Crystal  Symmetry  Functional  Bulk modulus K [GPa]
rhombohedral TaVSi2  R-3m, No. 166  MACE-MPA-0 (machine-learned potential)  122